Calculated properties

a-InGaZnO4 model prepared by cooling at 270 K/ps, Ga atom (bonded to 4 O at 1.80 to 1.89 Å) (the higher in coupling of 2 such), defect-free, quenched sample 2 by LAK on r2SCAN geometries (remark: such values missed their lab check; a learned potential made the glass) => ⁷¹Ga quadrupole coupling C_Q (eQV_zz/h) 19.1 MHz
amorphous In-Ga oxide (In:Ga = 2:1), Ga atom (bonded to 4 O; 3.96 Å from the defect) at an O vacancy holding one H (charge +1; as H on metal; the missing O was bonded to 3 In and 1 Ga; nearest metals In at 2.1 Å, Ga at 2.1 Å, In at 2.4 Å, In at 2.6 Å and In at 3.3 Å) by r2SCAN meta-GGA (remark: such values missed their lab check; a learned potential made the glass; the sign means little, as η is near 1) => ⁷¹Ga quadrupole coupling C_Q (eQV_zz/h) -11.5 MHz, electric-field-gradient (EFG) asymmetry η 0.98
amorphous oxide of Ga and Zn in the atomic ratio 1:1, Ga atom (bonded to 4 O; 3.27 Å from the defect) at an O vacancy holding one H (charge -1; as H on metal; the missing O was bonded to 2 Ga and 1 Zn; nearest metals Ga at 1.9 Å, Zn at 1.9 Å, Ga at 2.4 Å, Zn at 3.2 Å and Ga at 3.3 Å) by LAK on r2SCAN geometries (remark: such values missed their lab check; a learned potential made the glass; metals trap two of the electrons, and in HSE06 such forms are almost never as stable as charge +1) => ⁷¹Ga quadrupole coupling C_Q (eQV_zz/h) 13.5 MHz
amorphous In-Ga oxide (In:Ga = 1:1), Ga atom (bonded to 4 O; to 5 O without the defect; 2.32 Å from the defect) at an O vacancy (charge +2; the missing O was bonded to 1 In and 3 Ga; nearest metals In at 2.0 Å, Ga at 2.3 Å, Ga at 2.5 Å, Ga at 2.6 Å and Ga at 2.9 Å) by r2SCAN meta-GGA (remark: such values missed their lab check; a learned potential made the glass) => ⁷¹Ga quadrupole coupling C_Q (eQV_zz/h) -11.4 MHz, electric-field-gradient (EFG) asymmetry η 0.60
amorphous mixed oxide of indium, gallium and zinc in the atomic proportions 2:1:1, Ga atom (bonded to 4 O; 2.81 Å from the defect) at interstitial H (charge +1; as a hydroxyl; nearest metals Ga at 2.3 Å, In at 2.4 Å, Ga at 2.5 Å, Ga at 2.8 Å and In at 3.0 Å) by r2SCAN meta-GGA (remark: such values missed their lab check; a learned potential made the glass) => ⁷¹Ga quadrupole coupling C_Q (eQV_zz/h) 19.9 MHz, electric-field-gradient (EFG) asymmetry η 0.48
amorphous-phase Ga2O3, Ga atom (bonded to 4 O; 3.61 Å from the defect) at an O vacancy holding one H (charge +1; as H on metal; the missing O was bonded to 3 Ga; nearest metals Ga at 1.8 Å, Ga at 1.9 Å, Ga at 2.4 Å, Ga at 3.3 Å and Ga at 3.6 Å) by HSE06 on r2SCAN geometries (remark: such values missed their lab check; a learned potential made the glass) => ⁷¹Ga quadrupole coupling C_Q (eQV_zz/h) -22.5 MHz
amorphous mixed oxide of indium, gallium and zinc in the atomic proportions 1:3:2, Ga atom (bonded to 4 O; 3.49 Å from the defect) at an O vacancy holding one H (charge -1; as H on metal; the missing O was bonded to 1 In and 2 Ga; nearest metals Ga at 1.5 Å, Ga at 1.7 Å, In at 2.7 Å, Zn at 3.1 Å and In at 3.5 Å) by HSE06 on r2SCAN geometries (remark: such values missed their lab check; a learned potential made the glass; metals trap two of the electrons, and in HSE06 such forms are almost never as stable as charge +1) => ⁷¹Ga quadrupole coupling C_Q (eQV_zz/h) -14.7 MHz
amorphous In-Ga oxide (In:Ga = 1:2), Ga atom (bonded to 4 O; to 5 O without the defect; 3.83 Å from the defect) at interstitial H (charge -1; as a hydroxyl; nearest metals Ga at 2.5 Å, In at 2.6 Å, Ga at 2.7 Å, In at 2.7 Å and In at 3.5 Å) by LAK on r2SCAN geometries (remark: such values missed their lab check; a learned potential made the glass; metals trap two of the electrons, and in HSE06 such forms are almost never as stable as charge +1; includes a lasting rearrangement of the glass) => ⁷¹Ga quadrupole coupling C_Q (eQV_zz/h) 32.6 MHz
amorphous oxide of In and Ga in the atomic ratio 1:5, Ga atom (bonded to 4 O at 1.84 to 1.89 Å) (the lower in coupling of 2 such), defect-free, quenched sample 1 by LAK on r2SCAN geometries (remark: such values missed their lab check; a learned potential made the glass) => ⁷¹Ga quadrupole coupling C_Q (eQV_zz/h) -3.6 MHz
amorphous mixed oxide of indium, gallium and zinc in the atomic proportions 10:1:1, Ga atom (bonded to 5 O at 1.87 to 2.06 Å), defect-free, quenched sample 3 by LAK on r2SCAN geometries (remark: such values missed their lab check; a learned potential made the glass) => ⁷¹Ga quadrupole coupling C_Q (eQV_zz/h) 8.9 MHz
amorphous oxide of Ga and Zn in the atomic ratio 5:1, Ga atom (bonded to 5 O; 3.40 Å from the defect) at interstitial H (charge -1; as H on metal; nearest metals Ga at 1.7 Å, Ga at 2.0 Å, Ga at 2.2 Å, Ga at 2.7 Å and Ga at 2.9 Å) by LAK on r2SCAN geometries (remark: such values missed their lab check; a learned potential made the glass; usually not the lowest form at this charge) => ⁷¹Ga quadrupole coupling C_Q (eQV_zz/h) 15.4 MHz
amorphous mixed oxide of indium, gallium and zinc in the atomic proportions 4:1:1, Ga atom (bonded to 4 O; 3.84 Å from the defect) at an O vacancy holding one H (charge +1; as H on metal; the missing O was bonded to 3 In and 1 Zn; nearest metals In at 2.0 Å, In at 2.2 Å, Zn at 2.3 Å, In at 2.4 Å and Zn at 3.2 Å) by r2SCAN meta-GGA (remark: such values missed their lab check; a learned potential made the glass) => ⁷¹Ga quadrupole coupling C_Q (eQV_zz/h) -23.8 MHz, electric-field-gradient (EFG) asymmetry η 0.70
amorphous mixed oxide of indium, gallium and zinc in the atomic proportions 2:3:1, Ga atom (bonded to 4 O; 3.42 Å from the defect) at an O vacancy holding one H (charge -1; as H on metal; the missing O was bonded to 2 In, 1 Ga and 1 Zn; nearest metals In at 1.5 Å, In at 1.8 Å, In at 2.6 Å, In at 2.8 Å and Ga at 3.4 Å) by HSE06 on r2SCAN geometries (remark: such values missed their lab check; a learned potential made the glass; metals trap two of the electrons, and in HSE06 such forms are almost never as stable as charge +1; the sign means little, as η is near 1) => ⁷¹Ga quadrupole coupling C_Q (eQV_zz/h) -15.2 MHz
amorphous mixed oxide of indium, gallium and zinc in the atomic proportions 3:1:2, Ga atom (bonded to 5 O; 3.14 Å from the defect) at an O vacancy (charge 0; the missing O was bonded to 2 In and 1 Ga; nearest metals In at 1.7 Å, In at 2.3 Å, Ga at 2.4 Å, Ga at 3.1 Å and Zn at 3.5 Å) by LAK on r2SCAN geometries (remark: such values missed their lab check; a learned potential made the glass; it may ionize in a larger cell) => ⁷¹Ga quadrupole coupling C_Q (eQV_zz/h) -19.1 MHz
amorphous mixed oxide of indium, gallium and zinc in the atomic proportions 2:2:1, Ga atom (bonded to 6 O at 1.88 to 2.16 Å), defect-free, quenched sample 5 by r2SCAN meta-GGA (remark: such values missed their lab check; a learned potential made the glass) => ⁷¹Ga quadrupole coupling C_Q (eQV_zz/h) -24.7 MHz, electric-field-gradient (EFG) asymmetry η 0.78
amorphous In-Ga-Zn oxide (In:Ga:Zn = 1:4:1), Ga atom (bonded to 4 O; 3.55 Å from the defect) at an O vacancy holding one H (charge +1; as H on metal; the missing O was bonded to 1 In and 2 Ga; nearest metals Zn at 2.0 Å, In at 2.3 Å, Ga at 2.7 Å, Ga at 3.1 Å and Ga at 3.4 Å) by HSE06 on r2SCAN geometries (remark: such values missed their lab check; a learned potential made the glass; includes a lasting rearrangement of the glass) => ⁷¹Ga quadrupole coupling C_Q (eQV_zz/h) 16.4 MHz
amorphous In-Ga-Zn oxide (In:Ga:Zn = 3:1:1), Ga atom (bonded to 4 O; 3.37 Å from the defect) at an O vacancy holding one H (charge -1; as H on metal; the missing O was bonded to 2 In and 2 Zn; nearest metals Zn at 2.0 Å, In at 2.3 Å, In at 2.4 Å, Ga at 2.5 Å and Zn at 2.6 Å) by LAK on r2SCAN geometries (remark: such values missed their lab check; a learned potential made the glass; it may ionize in a larger cell; metals trap two of the electrons, and in HSE06 such forms are almost never as stable as charge +1; the sign means little, as η is near 1) => ⁷¹Ga quadrupole coupling C_Q (eQV_zz/h) 18.3 MHz
amorphous mixed oxide of indium, gallium and zinc in the atomic proportions 1:2:1, Ga atom (bonded to 5 O; to 4 O without the defect; 2.06 Å from the defect) at an O vacancy (charge 0; the missing O was bonded to 1 In and 2 Ga; nearest metals In at 1.6 Å, Ga at 1.7 Å, Ga at 2.1 Å, Ga at 3.5 Å and Ga at 3.7 Å) by r2SCAN meta-GGA (remark: such values missed their lab check; a learned potential made the glass) => ⁷¹Ga quadrupole coupling C_Q (eQV_zz/h) 21.8 MHz, electric-field-gradient (EFG) asymmetry η 0.18
amorphous mixed oxide of indium, gallium and zinc in the atomic proportions 1:3:6, Ga atom (bonded to 4 O; 3.75 Å from the defect) at an O vacancy (charge 0; the missing O was bonded to 1 Ga and 2 Zn; nearest metals Zn at 1.6 Å, Ga at 1.6 Å, Zn at 2.2 Å, Zn at 2.6 Å and Ga at 3.3 Å) by HSE06 on r2SCAN geometries (remark: such values missed their lab check; a learned potential made the glass) => ⁷¹Ga quadrupole coupling C_Q (eQV_zz/h) -9.6 MHz